Simulation summary

- GaBeCuSe3 [Cm, No. 8], antisite Cu on the Ga sublattice: hybrid DFT (HSE06) (remark: further charges may be stable) (-/2-) defect level above the top of the valence band 0.82 eV, (-/2-) defect level below the bottom of the conduction band 0.97 eV
- NaW2O9As [P212121, No. 19], native As interstitial, in the growth that favours it most: r2SCAN with HSE06 band edges formation energy E_f of the defect with charge +3 for a Fermi level at the top of the valence band -7.01 eV
- CaV4O6 [Cmcm], (010) surface, ending in 2 O over O: DFT (r2SCAN) direction-averaged surface stress (tensile positive) 1.0 N/m
- Hf5Ge2.25Sn0.75 [P63/mcm, No. 193], statistically disordered mixed crystal: DFT (r2SCAN) alloy mixing energy E_mix 17.4 meV atom⁻¹, interaction parameter Ω 0.247 eV per shared site, mass density 12.07 g cm⁻³, unit-cell volume increase over the Vegard value 0.2 %
- bixbyite In2O3 [Ia-3], vacancy of In next to interstitial H: hybrid DFT (HSE06) (remark: shallow levels aren't counted) most negative stable charge state -2 e
- NiP4O11 (nickel ultraphosphate) [P21/c, No. 14], (010) slab, O-terminated, with O and O beneath: r2SCAN+U γ_surf 0.69 J/m2
- GaY5S9 [P-1, No. 2], (010) slab, terminated by a half layer of S, with S beneath, from the bulk band edges: r2SCAN+rVV10 CBM depth below vacuum 4.78 eV
- Lu3B5O12 [Pmna], B vacancy, site 8i at 0.2 0.47 0.85: r2SCAN with HSE06 band edges (remark: further charges may be stable) (2-/3-) defect level above the top of the valence band 2.68 eV, (2-/3-) defect level below the bottom of the conduction band 4.49 eV
- Y2MnO8As [I-4m2, No. 119], (100) slab, terminated by 2 O, with Y2MnO4As beneath, from the bulk band edges: r2SCAN+U CBM depth below vacuum 5.20 eV
- TiNaRb3O4 [P21/c, No. 14], (10-1) slab, Na-terminated, with Rb beneath: DFT (r2SCAN) occupied surface-state level above the bulk VBM 0.39 eV, depth of empty surface states below the conduction band minimum 0.70 eV, direction-averaged surface stress (tensile positive) 0.5 N/m
- SbO2F [Cc, No. 9], C-on-O substitution, site 4a at 0.24 0.38 0.26: r2SCAN with HSE06 band edges (remark: further charges may be stable) (-/2-) defect level above the top of the valence band 2.88 eV, (-/2-) defect level below the bottom of the conduction band 0.36 eV
- CdCuPr [P-62m, No. 189], (10-10) slab, terminated by a half layer of Cd, with CdCuPr beneath: DFT (r2SCAN) work function φ 3.53 eV
- SmCs3P2S8 [P21/c, No. 14], (101) slab, terminated by Cs (out of CsS), with a half layer of S, S, S (out of CsS), S (out of CsS), 2 P (out of CsP2S), CsS (out of CsP2S), Cs (out of CsS), Sm, 2 S, Cs (out of CsS), 2 S, a half layer of S, S, S (out of CsS) and 2 S beneath, from the bulk band edges: hybrid DFT (HSE06) (remark: 4f levels left out) IP 5.10 eV
- Mg2AsN3 [Cmc21, No. 36]: r2SCAN with HSE06 band edges Fermi-level limit for hole doping measured upward from the top of the valence band 0.73 eV, n-type Fermi-level limit below the conduction band edge 0.42 eV
- Cu2CoSc8 [C2/m, No. 12], (100) slab, Sc-terminated, with Cu beneath: DFT (r2SCAN) site-projected magnetic moment of the outermost Co atoms 0.56 μB
- BaBi2B4O10 [P21/c], interstitial O: hybrid DFT (HSE06) (2+/+) defect level above the top of the valence band 0.53 eV, (2+/+) defect level below the bottom of the conduction band 4.17 eV, (+/0) defect level above the top of the valence band 0.84 eV, (+/0) defect level below the bottom of the conduction band 3.86 eV, (0/2-) defect level above the top of the valence band 2.12 eV, (0/2-) defect level below the bottom of the conduction band 2.57 eV